DFT results

crystal	space group	system	theory	remark	result
a-In-Ga-O (cation ratio In:Ga = 2:1)	-	In atom (bonded to 5 O; 3.23 Å from the defect) at an O vacancy holding one H (charge -1; as H on metal; the missing O was bonded to 1 In and 2 Ga; nearest metals In at 1.5 Å, Ga at 2.1 Å, Ga at 2.1 Å, In at 3.2 Å and Ga at 3.4 Å)	HSE06 on r²SCAN geometries	such values missed their lab check, which had only other elements; a learned potential made the glass; the structure isn't a minimum in HSE06; it may ionize in a larger cell; metals trap two of the electrons, and in HSE06 such forms are almost never as stable as charge +1	quadrupole coupling constant C_Q of ¹¹⁵In -197 MHz
Y2Si2O7 in the amorphous state	-	one Ne atom, at one cell's bottleneck, in a ring of 3 Y, 1 Si and 4 O atoms, centred 1.74 Å from the nearest atom of the undisturbed glass, closest contact Ne to O 2.27 Å	r²SCAN+rVV10	not checked against measurements; a learned potential made the glass; bonds of the glass change	gas permeation barrier, taken as the maximum insertion energy along the easiest path through the glass with respect to the free gas 1.54 eV; E_a for diffusion (highest transition state on the easiest route through the glass vs. the most stable site) 1.54 eV; permeation-barrier zero-point correction ΔE_ZPE 0.04 eV
the aqueous oxidation of the Si-Ge bond of SiH2(GeH3)-GeH3 (a cluster model of SiGe) by H2O2	-	6 further explicit waters, etchant at 1 mol/L, multistep oxidation	r²SCAN-D4/SMD//B3LYP-D4	this method missed its lab check; the change with temperature is unreliable; ωB97M-V's barriers for Ge and SiGe are far above those from measured etch rates	log10 of the pseudo-first-order Eyring rate constant per bond in s⁻¹ at 80 °C and 1 mol/L etchant -0.2
In-Ga-Zn oxide (amorphous, 3:2:1 metal atomic ratio)	-	O atom (bonded to 2 In and 1 Ga; 2.62 Å from the defect) at interstitial H (charge -1; as H on metal; nearest metals Zn at 1.6 Å, In at 1.9 Å, In at 2.8 Å, Ga at 3.1 Å and In at 3.4 Å)	r2SCAN	not checked against measurements; a learned potential made the glass; usually not the lowest form at this charge; includes a lasting rearrangement of the glass; without the cell's charged background, about 0.2 eV higher per unit of positive charge; with the core hole its sign may differ	O 1s XPS binding energy shift (initial-state approximation) referenced to the mean of all O sites in the defect-free film -0.12 eV; O 1s binding energy shift in the initial-state approximation, relative to the same atom without the defect 0.05 eV
atomic H on B-precovered Ru(10-15) (11.8 B/nm²)	-	1.35 nm² cell	rev-vdW-DF2	-	minimum adsorbate–surface H–Ru distance 1.83 Å
a-In-Zn-O (cation ratio In:Zn = 1:3)	-	O atom (of a hydroxyl; neighbours Zn at 2.04 Å (which has 4 O), Zn at 2.05 Å (4 O), In at 2.21 Å (6 O); H at 1.005 Å; 1.01 Å from the defect) at interstitial H (charge +1; as a hydroxyl; nearest metals Zn at 2.3 Å, Zn at 2.4 Å, In at 2.7 Å, Zn at 2.9 Å and Zn at 3.2 Å)	HSE06 ΔSCF on r²SCAN geometries	a learned potential made the glass; includes a lasting rearrangement of the glass; without the cell's charged background, about 0.2 eV higher per unit of positive charge	oxygen 1s core-level binding energy minus its mean value in the film without defects 1.29 eV
hydroxylated anatase TiO2 (001) facet with 4.7 singly coordinated OH groups per nm²	-	N atom (bonded to 2 H and C, and to Ti of the surface) of intact adsorbed BuNH2, coverage 0.78 per nm²	PBEsol ΔSCF on r²SCAN+rVV10 geometries	not checked against measurements; the real surface's full reconstruction is left out; at best metastable, as a reacted form is lower	core-level N 1s binding-energy shift (relative to N bonded to 2 H and C in gaseous BuNH2) 0.49 eV
(101) surface of α-cristobalite SiO2 with a single-silanol density of 4.9 nm⁻²	-	etch step (*O)SiF3 + HF(g) + NH3(g) → *OH + NH3(g) + SiF4(g) (HF breaking the last Si-O back bond, with NH3 as the proton's relay), 1.63 nm² cell	r²SCAN+rVV10	this method missed its lab check on barriers; a barrierless path may exist; a higher saddle may lie on the way; a lower path may exist; a proton is already shared or passed in the adsorbed state; the saddle covers only a later part of the step	energy barrier from the adsorbed reactants to the transition state 0.72 eV; max(E_later − E_earlier) over all pairs of states on the reaction pathway, desorption included 1.93 eV
decomposition of surface-bound Ni(C2H5)Cl to surface-bound NiCl and C2H5 on aluminum-terminated Ni2Al3(10-11)	-	-	rev-vdW-DF2	-	stretched Ni-C bond length in the TS geometry (bond breaking) 3.10 Å; rigid-slab imaginary frequency at the first-order saddle point, given as a positive number 42 cm-1; q_Bader(ads) at the TS -2.91 e; ZPE correction to E_a,fwd -0.02 eV
transition state 2 in the aqueous-phase scission of the Hf-O bond of Hf(OH)3-OHf(OH)3, a cluster model of HfO2, by the HF2⁻ anion accompanied by NH4⁺	-	3 further explicit waters, etchant at 1 mol/L, its parts already together, a path on which the metal first binds the new group; at this point: Hf-F forms	B3LYP-D4/C-PCM	-	distance between the central Hf and the leaving O 2.177 Å; imaginary frequency (absolute value) 97 cm-1; length of the forming Hf–F bond 2.825 Å; angle between the forming bond and the leaving-group bond 62 degrees
insertion TiF4(g) + GeH2(g) → Ti(GeH2F)F3(g)	-	-	ωB97X-D3(BJ)	the bond is only partly broken in the product	ΔS_rxn at 298 K and 1 bar -137.9 J/(mol K); zero-point vibrational energy contribution to the heat of reaction 12.4 kJ mol⁻¹
(010) surface of α-MoO3 with 5.4 HBr per nm² adsorbed on the clean surface	-	removal of one surface atom as H2O(g), 1.29 nm² cell	r²SCAN+rVV10	not checked against measurements; a rebuilt layer, which a real surface needn't reach; an upper bound; the slab may be too thin	E_removal (easiest site found, any ligands from the surface) 1.53 eV
GaN(0001) with 75 % Cl coverage relative to top-layer Ga	-	ligand transfer Cl* + Al(CH3)3 → CH3* + AlCl(CH3)2, which hands CH3 to a top Ga atom (originally bonded to 3 N and 2 Cl), 1.05 nm² cell	ωB97M-V//r²SCAN+rVV10	not checked against measurements; other bonds change too; the polar slab has an unscreened field	reaction energy from the separated reactants to the separated products -0.63 eV; E_des of the gaseous product 0.54 eV
hydrolysis of the Ge-Ge bond in Ge(OH)2F-GeH3 (a cluster model of germanium) in aqueous solution	-	3 further explicit waters, in pure water, associative path	r²SCAN-D4/SMD//B3LYP-D4	this method missed its lab check	Gibbs free energy of the reactant complex relative to the separated reactants at 25 °C 12.9 kJ mol⁻¹; G_rel of the 1st TS (Ge–O formation with 2-fold H transfer, 25 °C, separated reactants as reference) 42.2 kJ mol⁻¹; Gibbs free energy of the first intermediate (adduct) relative to the separated reactants at 25 °C 41.4 kJ mol⁻¹; Gibbs free energy of TS2 (Ge–Ge bond cleavage) relative to the separated reactants at 25 °C 149.1 kJ mol⁻¹; ΔG of the second intermediate vs. separated reactants (bond broken, new group bound to the center, 25 °C) 142.4 kJ mol⁻¹
bare monoclinic HfO2(001)	-	surface Hf atom (bonded to 6 O; 0.8 Å below the adsorbate-free surface's top heavy atom) beside intact adsorbed CHF3, coverage 0.95 per nm²	r²SCAN ΔSCF on r²SCAN+rVV10 geometries	its lab check passed, but had no case like this; the surface is metastable, as it has a lower form; a bond of the surface opens; less sure for a transition metal in a compound	Hf 4f7/2 binding energy shift relative to the substrate peak -0.21 eV; Hf 4f7/2 initial-state shift vs. the substrate line -0.39 eV; final-state contribution to the Hf 4f7/2 core-level shift relative to the substrate peak 0.18 eV
CoF2(ads) on CoSi2(110) with Co/Si termination	-	-	RPBE//rev-vdW-DF2	the same calculation in rev-vdW-DF2 missed its lab check; some starts fell apart, so it may be short-lived	adsorption energy, with more negative values meaning stronger binding -1.76 eV; energy of formation from Co(s), HF(g) and H2(g) 0.12 eV
Si3N4(0001) (β phase, NH2: 6.0 nm⁻², NH: 6.0 nm⁻²)	-	C atom (in C6H23HfN6Ti; bonded to 3 H and N; one of 6 alike) of the adsorbed product of the step Hf-N-H* + Ti(NMe2)4 → Hf-N-Ti(NMe2)3* + HNMe2 (earlier: HfCl4 binds at N-H and loses Cl as HCl, then NH3 replaces the grafted group's Cl with NH2, releasing HCl (three times)), coverage 0.67 per nm²	r²SCAN ΔSCF on r²SCAN+rVV10 geometries	not checked against measurements; the product may have lower forms	C 1s binding energy shift with respect to C bonded to 3 H and N in gaseous tetrakis(dimethylamido)titanium, average of 8 such atoms -1.84 eV; initial-state part of the C 1s shift (relative to C bonded to 3 H and N in gaseous Ti(NMe2)4, a mean over 8 such atoms) -0.94 eV; final-state (screening) part of the C 1s shift (relative to C bonded to 3 H and N in gaseous Ti(NMe2)4, a mean over 8 such atoms) -0.90 eV
otherwise clean (10-10)-oriented GaN surface	-	reaction CH3* + H* → CH4(g) (recombinative desorption) at two bonded surface atoms (In-CH3 and N-H), 1.32 nm² cell	r²SCAN+rVV10	this method missed its lab check on barriers	forward reaction barrier, E_a,fwd 2.63 eV; reverse activation barrier measured from the adsorbed final state 1.04 eV
isolated slab with 6 metal-atom layers built from bulk ferroelectric Pca21 ZrO2 in the (100) orientation	-	polar axis c, 1×2 cell, bare, doped with 2 Dy for Zr and 1 O vacancy per 51 Å² cell, dopants in the outermost cation layer	one-shot HSE06 on r²SCAN+rVV10 orbitals and geometries	not checked against measurements; the doped film is only metastable; the k-mesh can miss a band edge; 4f levels left out	E_vac − E_VBM at the surface closest to the dopants 7.31 eV; ionisation potential of the surface furthest from the dopants 8.35 eV; χ (dopant-side surface) 2.09 eV; E_EA at the face opposite the dopant side 3.12 eV; computed band gap (counting any surface states) 5.23 eV
interfacial diffusion of Cl along the N-terminated Rh(111)–TiN(111) coincidence boundary	-	matched at 16:13 surface cells, rotated by 13.9°, TiN strained by -0.4% and -0.4%	r2SCAN	this method missed its lab check; an idealized interface	migration energy of the Cl–vacancy pair on Rh sites along [-101] 1.81 eV; migration energy of the Cl–vacancy pair on Rh sites along [1-21] 1.81 eV
In-Ga-Zn oxide (amorphous, 4:1:1 metal atomic ratio)	-	In atom (bonded to 5 O; to 6 O without the defect; 2.85 Å from the defect) at an O vacancy with one H 2.6 Å away (charge -1; as H on metal; the missing O was bonded to 3 In and 1 Zn; the metals nearest to the vacant site are Ga at 1.7 Å, In at 1.7 Å, In at 2.5 Å, In at 2.9 Å and Zn at 3.2 Å)	LAK on r²SCAN geometries	such values missed their lab check, which had only other elements; a learned potential made the glass; metals trap two of the electrons, and in HSE06 such forms are almost never as stable as charge +1	quadrupole coupling constant C_Q of ¹¹⁵In 283 MHz
interstitial H near the interface of Al2O3 on In-terminated InAs(001)	-	2.0 Å into the InAs from interface 2, the lower cation-terminated (001) face of InAs against Al2O3, bonded to 1 As at charge +1, bonded to 1 In at charge -1	r2SCAN	one site in one model; shallow levels aren't counted; includes a wider rearrangement of the stack	stable charge from the valence band maximum to the conduction band minimum of InAs 1 e
zinc-blende GeSi	-	Co substituting for Ge, ordered model, neutral, 1 unpaired electron, 1e20 defects/cm³	r²SCAN + T-matrix and Boltzmann transport	this method missed its lab check; leaves out scattering by the defect's spin or reorientation; rough, as its electronic state depends on the k-points; the real, disordered material conducts heat much less well	lattice thermal conductivity (LTC) at T = 200 K 41.7 W/mK; lattice thermal conductivity (LTC) at T = 400 K 27.9 W/mK; lattice thermal conductivity (LTC) at T = 600 K 22.1 W/mK
bixbyite In2O3	-	Al-N pair (Al_In–N_O), charge +2, spin 1/2, on the In site with 6 O at a mean 2.19 Å, about C1 symmetry, nucleus: In with 6 O at 2.13 to 2.36 Å, 3.34 Å from the atom with the most spin	HSE06	-	NQCC of ¹¹⁵In 196 MHz; EFG asymmetry (V_xx − V_yy)/V_zz 0.39; net spin within the atom's Voronoi cell 0.010 electrons; s-orbital spin population in the atom's PAW sphere 0.003 electrons; p-orbital spin population in the atom's PAW sphere 0.005 electrons; d-orbital spin population in the atom's PAW sphere 0.003 electrons
3C-CSi	-	Zn substituting for Si, 3C polytype, charge 0, spin 1, about C3v symmetry, nucleus: C with 3 Si at 1.84 Å and 1 Zn at 1.96 Å, 3.36 Å from the atom with the most spin	DD-PBE0 on HSE06 geometries	-	¹³C Fermi contact term a -2.91 MHz; dipolar ¹³C hyperfine coupling constant T (A∥ = a_iso + 2T) -1.18 MHz; net spin within the atom's Voronoi cell 0.034 electrons
Zn2SnO4 (P4122), with 3.12% of O replaced by Cl (1.5 × 10^21 cm^-3)	-	periodic array of neutral dopants, site beside 3 Zn and 1 Sn, at the undoped r2SCAN lattice, site symmetry 1, no spin-orbit coupling	r2SCAN	not checked against measurements	number of conduction-band electrons per donor 1
an O vacancy with added N near the interface of Al2O3 on GaN(0001)	-	0.8 Å into the amorphous Al2O3 from interface 1, the Ga face, (0001), of GaN against Al2O3	HISS	one site in one model; not checked against measurements	E_bind of N (isolated-atom reference, positive = stable against loss of the atom), same charge +1 with and without the atom 4.03 eV; E_bind of N (isolated-atom reference, positive = stable against loss of the atom), same charge 0 with and without the atom 5.21 eV; binding energy with respect to free atomic nitrogen for a Fermi level at the GaN conduction-band edge (positive means favourable) 7.41 eV
antipolar Pbca Hf0.5Zr0.5O2 (001) slab in vacuum (6 cation layers)	-	indexed on a 10.0 × 5.2 × 5.1 Å cell, Hf and Zr in alternate planes, bare, doped with 1 Si for Hf per 53 Å² cell, dopants in the outermost cation layer	LDA on r²SCAN+rVV10 geometries	the same calculation in r2SCAN+rVV10 missed its lab check	segregation energy E_seg with respect to the middle of the film (negative values favor segregation) -2.239 eV per Si
a-Ga-Zn-O (cation ratio Ga:Zn = 5:1)	-	O atom (bonded to 2 Ga and 1 Zn at 1.80 to 2.15 Å), defect-free, quenched sample 6	r²SCAN with semicore states	such values missed their lab check; a learned potential made the glass	C_Q (e²qQ/h) of ¹⁷O 5.73 MHz
SZn	#186	cleavage on the (10-10) plane, wurtzite structure, cut between atomic planes 2.20 Å apart, with Zn and S outermost on both sides	HSE06 on r²SCAN geometries	not checked against measurements	relaxed work of separation W_sep in the 1×1 surface cell (both surfaces combined) 0.867 J m-2
α-Al2O3	-	Ta interstitial defect, charge +2, spin 1/2, about Ci symmetry, nucleus: Al with 6 O at 1.77 to 2.22 Å, 2.33 Å from the atom with the most spin, mean of 2 alike	HSE06	this charge is never the stable one; the isotropic part lacks core polarization	isotropic ²⁷Al HFCC -25.8 MHz; ²⁷Al anisotropic hyperfine constant b (A∥ = a + 2b) -0.69 MHz
bare bixbyite Y2O3(111)	-	reaction YCl3(PEt3)* + 3 H* (on O) → Y vacancy holding 3 H + YCl3(PEt3)(g) at a top Y atom (originally bonded to 5 O), 1.94 nm² cell	HSE06-D3(BJ)//r²SCAN+rVV10	not checked against measurements; a state may be metastable	desorption energy of the volatile etch product 6.95 eV